{"compound": "niobium(IV) carbide (NbC)", "space_group": "Fm-3m", "system": "boron trapped by the carbon vacancy, B coordinated by 6 Nb", "method": "DFT (r2SCAN)", "remark": "not checked against measurements", "binding energy Eb between the vacancy and the B interstitial (zero-point vibrations omitted, positive if binding is favourable) [eV]": 3.27, "interstitial B–vacancy binding energy including zero-point energy (positive = attractive) [eV]": 3.28}